DFT results

amorphous Si3N4 with 4.3 NH2 and 4.3 NH per nm², reaction [C5H7O2]* + Ru(dmbd)(CO)3 → [C5H7O2]Ru(dmbd)(CO)2* + CO (Ru(dmbd)(CO)3 = tricarbonyl(2,3-dimethylbutadiene)ruthenium) at a full inhibitor layer of acetylacetone (enol) (bound by Hacac + NH2* → C5H7O2* + NH3; 3.4 per nm²), 1.16 nm² cell, gas at 10 Pa by transition-state theory on rev-vdW-DF2//r²SCAN+rVV10 (remark: not checked against measurements; an unconfirmed saddle; its edge-sharing tetrahedra may be unusually reactive; one patch of a glass that a learned potential made; the slab has a lower form; with estimated vibrations) -> kB T² d ln k/dT for the reaction from the adsorbed state at 250 °C 1.55 eV, decadic logarithm of the rate coefficient in s⁻¹ for reaction out of the adsorbed state at 250 °C -0.7, log10(k_rev/s⁻¹) at 250 °C 7.9, decadic logarithm of the reaction probability per incident molecule at 250 °C -15.2
free-standing (0001) film of 5 cation layers cut from layered hexagonal (P63/mmc) GaN, indexing cell: 3.3 × 3.3 × 4.7 Å, adsorbates: none by r²SCAN+rVV10 (remark: not checked against measurements) -> surface stress component parallel to the 3.31 Å lattice vector (positive = tensile) 2.18 N/m, surface stress f⊥ (perpendicular to the 3.31 Å cell edge, positive for tension) 2.18 N/m, magnitude of the shear component of the surface stress along the 3.31 Å axis 0.00 N/m
Ga(NMe2)3 adsorbed on α-cristobalite SiO2(101) with 4.9 single silanols per nm², coverage 0.61 per nm², reacted: GaC6H19N3 (with H from the surface, on O) by r²SCAN+rVV10 (remark: this method missed its lab check; counts from the monomer, though the vapour can be largely dimers; other products may be lower) -> energy change on reactive adsorption of the gas-phase molecule (negative if exothermic) -2.63 eV
glassy Ga2O3, Ga atom (with a share of the trapped electrons; neighbours O at 1.93, 1.96 and 2.09 Å; nearest metal Ga at 2.57 Å; 3.83 Å from the defect) at an O vacancy holding one H (charge -1; as H on metal; the missing O was bonded to 3 Ga; nearest metals Ga at 1.8 Å, Ga at 1.9 Å, Ga at 2.4 Å, Ga at 3.3 Å and Ga at 3.6 Å) by LAK ΔSCF on r²SCAN geometries (remark: not checked against measurements; a learned potential made the glass; metals trap two of the electrons, and in HSE06 such forms are almost never as stable as charge +1; without the cell's charged background, about 0.2 eV higher per unit of positive charge) -> Ga 2p BE shift vs. mean Ga BE of the defect-free film -1.35 eV
Hf1 Mo2 in Fd-3m, No. 227, at the r2SCAN equilibrium geometry by r²SCAN + Boltzmann transport with a constant relaxation time (remark: this method missed its lab check on Hall coefficients for a constant mean free path) -> ordinary low-field Hall coefficient RH at 295 K (negative for electrons) 1.12 ×10⁻¹⁰ m³/C
InGaZnO4 with an amorphous structure, reaction In-O + H2O → In-OH + H-O of one molecule with one In-O bond, single representative site, r(In–O) = 2.19 Å, 6 O on the attacked In, 4 In on the leaving O, angles to the bond 108°/112°/139° by PBE0-D3(BJ) on r²SCAN+rVV10 geometries (remark: barely checked against measurements; a learned potential made the glass; other bonds change too; probably about 0.2 eV too low, to judge by coupled cluster on molecules; the search is unsure in glasses with a metal; includes the molecule's move from another atom, where it may react more easily; the attacked bond doesn't fully break) -> ΔE‡ relative to the molecule's lowest minimum beside the bond 0.91 eV
clean ruthenium (0001) surface, (tert-butylimido)tris(dimethylamido)tantalum adsorbed, 1.01 nm² supercell, gas pressure 10 Pa by transition-state theory on rev-vdW-DF2//r²SCAN+rVV10 (remark: this method missed its lab check on desorption; crowded by its periodic images) -> log10 of the equilibrium fractional coverage by the intact molecule at 250 °C, ignoring reactions 0.0
Br⁻ + SnBr2I⁺ ion-pair channel of gas-phase SnBr3I under electron impact by ωB97M-V//ωB97X-D3(BJ) (remark: not checked against measurements) -> thermodynamic threshold energy at 0 K 7.69 eV
O vacancy near the amorphous SiO2/amorphous InGaZnO4 interface (model 2), layer: amorphous InGaZnO4, distance from interface 1: 5.2 Å, bonded atoms: 1 Ga + 1 In + 2 Zn by HISS (remark: one site in one model; the glass itself may hold the carrier; a nearby site is lower; a lower state of another sort isn't counted; not converged with the cell's size; a lower structure may be missing; the same calculation in HSE06 missed its lab check) -> thermodynamic charge-state transition energy (+2/0) measured from the valence band top of amorphous InGaZnO4 3.15 eV
diamond cubic silicon, Au_Si, total magnetic moment 2 μB for q = +1 and 1 μB for q = 0 by DFT (r2SCAN) (remark: the spin is unsure; a lower electronic state was found; from an extrapolated curve; such barriers missed their lab check, and real ones can be far lower) -> ΔEb for hole capture, q = 0 (classical, from potential energy curves along the configuration coordinate) 0.00 eV
gas-phase dissociative ionization e⁻ + AlMe2(NH3) → AlMe2⁺ + NH3 + 2 e⁻ by ωB97M-V//ωB97X-D3(BJ) (remark: not checked against measurements) -> thermodynamic threshold energy at 0 K 6.79 eV
Ag at the Σ17 (410)[001] symmetric tilt grain boundary in fcc Cu, substitutional (Cu replaced), solute loading 1.26 atoms per nm² by PBEsol + Landauer transport (remark: the same calculation in r2SCAN missed its lab check on pure metals' clean boundaries; may not be converged) -> solute-induced increase in specific grain boundary resistance 0.009 fΩ m², specific resistance 0.137 fΩ m², R̄ 13.5 %, areal Landauer conductance 0.9852 ×10¹⁵ S/m²
amorphous SiOCN with 11% H (modelled as Si40O40N18C10H14), one CO2 molecule, at one cell's bottleneck, in a ring of 10 Si, 3 C and 7 O atoms, centred 1.48 Å from the nearest atom of the undisturbed glass, closest contact O to H 2.06 Å, at the transition state by r²SCAN+rVV10 (remark: the glass is a bond-switching model; for the intact gas, which may also react with the glass) -> net Bader charge on the molecule -0.03 e, longest molecular bond length 1.170 angstrom, displacement of the most displaced atom of the amorphous host 1.18 angstrom, glass-network distortion energy ΔE_dist 0.51 eV
SiH3OC(CH3)(CHC(CH3)(O)) adsorbed on Si-terminated PtSi(011) (axes b < a < c) by RPBE//rev-vdW-DF2 (remark: the same calculation in rev-vdW-DF2 missed its lab check on binding energies; a lower, chelated state may have been missed) -> harmonic Gibbs free energy of adsorption at 10 Pa and 200 °C 0.40 eV, harmonic Gibbs free energy of adsorption at 10 Pa and 300 °C 0.70 eV, harmonic Gibbs free energy of adsorption at 10 Pa and 400 °C 1.00 eV
aqueous oxidation of the Si-Si bond of SiH(GeH3)2-SiH3 (a cluster model of SiGe) by peracetic acid, 3 additional explicit water molecules, 1 M etchant, single-step oxidation by ωB97M-V/SMD//B3LYP-D4 (remark: this method missed its lab check) -> Gibbs free energy barrier at 25 °C (largest rise from the reactants or any preceding minimum) 114.6 kJ/mol, log10 of the Eyring rate constant per bond (s⁻¹) at 25 °C and 1 M etchant -7.3, log10 of the bimolecular Eyring rate constant per bond (L mol⁻¹ s⁻¹, 25 °C, dilute limit) -7.3
pristine (001) facet of monoclinic-phase WO3, ordered monolayer of the phosphonic acid C6H7O3P (R-PO(OH)2 → RPO3H* + H*, R = phenyl, H* on a surface anion), 3.69 molecules per square nanometre, with 2 in the computational cell by rev-vdW-DF2 (remark: this kind of calculation missed its lab check; protons moved, so the layer isn't quite the equation's product) -> height of the monolayer's topmost atom above that of the uncoated surface, excluding hydrogen atoms 5.0 angstrom